Calculated properties

shorted FeCAP made of (001)-oriented Pca21 ZrO2 and (111)-oriented, tantalum-terminated TaN electrodes, 8 cation planes thick, rock-salt TaN strained to fit the film, abrupt single-domain model, polarization counted from cubic fluorite, planes counted from the interface that the polarization points away from | r2SCAN+rVV10 (remark: not checked against measurements; an electrode reconstructed) | Bader charge averaged over the cations in cation plane 7 2.67 e | Bader charge averaged over the cations in cation plane 8 2.14 e
Al2O3-on-Al0.25Ga0.75N heterostructure with (0001) substrate orientation, N atom (bonded to 1 Al at 1.90 Å and 3 Ga at 1.95 to 1.96 Å; 6.1 Å into the Al0.25Ga0.75N from the interface at the N face (000-1) of Al0.25Ga0.75N) in a stack | PBEsol ΔSCF on HSE06 geometries (remark: atoms' shifts narrowly missed their lab check; one small model of the interface; the glass has partly ordered) | N 1s core-electron binding energy shift (ΔCEBE), with the Al0.25Ga0.75N interior average set to zero 0.00 eV | initial-state ΔBE(N 1s) vs. mean line in the Al0.25Ga0.75N interior 0.00 eV | total minus initial-state N 1s core-level shift (both relative to the mean line inside the Al0.25Ga0.75N) 0.00 eV
cobalt disilicide (space group #225), freestanding [110]-oriented nanowire, 1.01 nm in diameter,, 24 atoms per repeat, as Co8Si16 | PBEsol on rescaled r2SCAN geometries (remark: not checked against measurements; run without spin, though it may be magnetic) | energy per atom relative to the bulk crystal at 0 K 0.639 eV/atom | effective surface energy γ_eff at 0 K (excess energy per nominal area) 2.06 J/m2
aqueous-phase complex formation equilibrium [Ru(H2O)6]³⁺ + HO2⁻ ⇄ [Ru(HO2)(H2O)5]²⁺ + H2O, ligand, in any protonation state: peroxide | LC-ωPBE-D3(BJ)/SMD//B3LYP-D4 with no outer waters (remark: the same calculation in ωB97M-V/SMD missed its lab check; the method's mean absolute error on like measurements is 8.8 log units) | log10 of the complex formation constant at 25 °C 28.5
H2 adsorbed on Mo(110) with a precoverage of 4.5 N(CH3)2 nm⁻², 1.12 nm² cell | RPBE//rev-vdW-DF2 (remark: the same calculation in rev-vdW-DF2 missed its lab check on clean surfaces; it may split as it lands) | adsorption energy (negative values indicate binding) 0.02 eV
layer of adsorbed NO on Si-terminated TiSi(210) (lattice parameters b < c < a), 0.97 nm² cell | rev-vdW-DF2 (remark: the surface itself rearranges; at best metastable in rev-vdW-DF2) | work function at an adsorbate density of 12.3 nm⁻² 6.66 eV | mean Bader charge per adsorbate at 12.3 per nm² -1.52 e
m-HfO<sub>2</sub>, technetium substituting for hafnium, net spin 3 μB at charge 0 and 2 μB at charge -1 | HISS (remark: such values missed their lab check) | PL FWHM (0 K, electron capture, initial charge 0) 0.56 eV
In–O bond cleavage in InF2(H2O)-OIn(OH)2(H2O) (a cluster model of In2O3) by F⁻ in aqueous solution, 3 further explicit waters, etchant at 1 mol/L, a path on which the metal first binds the new group | r2SCAN-D4/SMD//B3LYP-D4 (remark: this method missed its lab check; includes the metal's uptake of water; the metal may hold too few waters; forms with a further bridge, which can be much lower, were left out) | G_rel of the reactant complex (RC) at 25 °C, with the infinitely separated reactants set to zero -64.2 kJ/mol | Gibbs free energy of the first transition state (In-F bond formation) relative to the separated reactants at 25 °C -39.9 kJ/mol | Gibbs free energy of the intermediate (bond intact, new non-water ligand on the metal) relative to the separated reactants at 25 °C -90.8 kJ/mol | Gibbs free energy change ΔG on going from the separated reactants to the second TS (In–O scission) at 25 °C -39.1 kJ/mol | product-complex free energy at 25 °C, referenced to the free reactants -41.0 kJ/mol
CH2=NH → H2CN + H (gas phase), parent molecule: methanimine | CCSD(T)//ωB97X-D3(BJ) (remark: not checked against measurements) | BDE(0 K) 3.71 eV
amorphous In-Ga-Zn oxide (In:Ga:Zn = 2:3:1), O atom (of those within 4 Å) whose 1s level changes most at an O vacancy holding one H (charge -1; with two electrons trapped on metals) | HSE06 ΔSCF on r2SCAN geometries (remark: not checked against measurements; a learned potential made the glass; most sites may ionize in a larger cell; some sites include a lasting rearrangement of the glass; most sites are probably less stable than at charge +1) | O 1s ΔBE spread (1σ over 6 sites) 0.54 eV
TiN (100), bare, reaction Si(nPr)(OMe)3 → Si(nPr)(OMe)2* + OMe* (Si(nPr)(OMe)3 = trimethoxy(propyl)silane), 1.16 nm² cell | r2SCAN+rVV10 (remark: this method missed its lab check on barriers; crowded by its periodic images) | activation energy from the adsorbed state 0.95 eV | apparent activation energy relative to the separated reactants -1.36 eV
a-TiO2 (4.1 OH/nm²), reaction O-[C5H13O2Si]* + Hf(NMe2)4 → O-Hf(NMe2)3* + [C5H13O2Si]NMe2 (Hf(NMe2)4 = tetrakis(dimethylamido)hafnium) at a full inhibitor layer of trimethoxy(propyl)silane (bound by Si(nPr)(OMe)3 + H* → SiC5H13O2* + CH4O; 2.0 per nm²), 1.46 nm² cell | rev-vdW-DF2//r2SCAN+rVV10 (remark: not checked against measurements; one patch of a glass that a learned potential made) | energy change of reaction from isolated reactants to adsorbed products -0.82 eV
gas-phase dissociation NiCl2(OMe2) → NiCl(OMe2) + Cl | r2SCAN-D4//ωB97X-D3(BJ) (remark: not checked against measurements) | BDE(0 K) 3.61 eV
EtSH adsorbed on Ge(100)-(2×1), with one Cl on each dimer atom, coverage 0.78 per nm², intact | r2SCAN+rVV10 | adsorption-induced deformation energy of the surface 0.00 eV | adsorbate preparation energy 0.00 eV | interaction energy of the deformed adsorbate and surface -0.27 eV | nonlocal dispersion contribution to the adsorption energy -0.17 eV
IGZO (space group #10), Cr incorporated on the Ga sublattice (Cr_Ga), with its cations ordered, net spin 2 μB at charge +1 and 3 μB at charge 0 | DD-r2SCAN + one-dimensional multiphonon theory with HSE06 coupling (remark: such values missed their lab check badly, and real capture can be far faster) | direct NMP hole capture cross section, 300 K, charge state 0 4.8e-17 cm²
sapphire (aluminium oxide), C-Si pair (C_Al–Si_Al), charge +2, C3 symmetry | PBEsol at r2SCAN's lattice | C–O separation averaged over 3 neighbours of the defect's carbon atom (80-site supercell, single-k-point sampling) 1.303 Å | Si–O separation averaged over 3 neighbours of the defect's silicon atom (80-site supercell, single-k-point sampling) 1.777 Å